{"compound": "Ba2Sr3O5", "space_group": "I4/mmm", "method": "r2SCAN+rVV10", "formation energy [eV per atom]": -2.9}
{"compound": "MgCrB4", "space_group": "P6/mmm", "method": "r2SCAN meta-GGA", "formation energy [eV per atom]": -0.3}
{"compound": "Li4MnCrO6", "space_group": "C2", "method": "r2SCAN+U", "formation energy [eV per atom]": -2.2}
{"compound": "YFe4Ge2", "space_group": "P42/mnm", "method": "r2SCAN meta-GGA", "formation energy [eV per atom]": -0.3}
{"compound": "TiNiGe", "space_group": "P63mc", "method": "r2SCAN meta-GGA", "formation energy [eV per atom]": -0.4}
{"compound": "NaRh2GaP", "space_group": "Cmcm", "method": "r2SCAN+rVV10", "formation energy [eV per atom]": -0.7}
{"compound": "Hg2B2O5", "space_group": "C2/c", "method": "r2SCAN+rVV10", "formation energy [eV per atom]": -1.6}
{"compound": "CsAuF3", "space_group": "I4/mcm", "method": "r2SCAN+rVV10", "formation energy [eV per atom]": -1.9}
{"compound": "Mg3PoSe2", "space_group": "Cc", "method": "r2SCAN+rVV10", "formation energy [eV per atom]": -1.2}
{"compound": "Ruddlesden-Popper SrLa2Al2O7", "space_group": "I4/mmm", "method": "DFT (PBE)", "formation energy [eV per atom]": -3.2}
{"compound": "SrCu2Sn2", "space_group": "I4/mmm", "method": "r2SCAN meta-GGA", "formation energy [eV per atom]": -0.3}
{"compound": "Ti4N5", "space_group": "P-1", "method": "r2SCAN meta-GGA", "formation energy [eV per atom]": -1.7}
{"compound": "copper(I) telluride", "space_group": "P-3m1", "method": "HSE06 hybrid DFT", "formation energy [eV per atom]": -0.2, "measured": "Cu2Te (phase not stated): formation enthalpy -10 kcal/mol, or -0.145 eV/atom (298 K)"}
{"compound": "PbHgO3", "space_group": "R3c", "method": "r2SCAN meta-GGA", "formation energy [eV per atom]": -0.7}
{"compound": "K2NiO2", "space_group": "I4/mmm", "method": "r2SCAN meta-GGA", "formation energy [eV per atom]": -1.3}
{"compound": "Fe4BeP", "space_group": "I422", "method": "DFT (PBE)", "formation energy [eV per atom]": -0.3}